BiIn<sub>3</sub>S<sub>2</sub> [I4/mmm, #139] / r2SCAN+rVV10 / net spin moment: 0.00 μ_B/atom
RbNpO<sub>3</sub>(100) slab [Pm-3m, #221] / RPBE / N adsorption energy (RPBE): 4.69 eV
CaHg<sub>3</sub>Te<sub>4</sub> [P-43m, #215] / r2SCAN+rVV10 / density: 6.47 g/cm^3 / energy relative to competing phases: 127 meV/atom / crystal binding energy relative to isolated atoms: 2.28 eV/atom
CaAl2Ge2 [P-3m1] / DFT (r2SCAN) / density: 3.70 g/cm^3 / energy relative to competing phases: -119 meV/atom / crystal binding energy relative to isolated atoms: 3.89 eV/atom / total DOS at the Fermi energy: 0.05 per eV per atom
Zn2GaO2N [Cmc21] / hybrid DFT (HSE06) / calculated bandgap energy: 2.36 eV
Ag<sub>2</sub>CdGeTeSe<sub>3</sub>(001) slab [Cm, #8] / r2SCAN+rVV10 (remark: may be polar) / E<sub>surf</sub>: 0.83 J m-2
Ca<sub>6</sub>GaN<sub>5</sub> [P6<sub>3</sub>/mcm, #193] / hybrid DFT (HSE06) / calculated bandgap energy: 1.63 eV
Co<sub>2</sub>MnGe(101) slab [P4/mmm, #123] / DFT (r2SCAN) / E<sub>vac</sub> − E<sub>F</sub>: 4.53 eV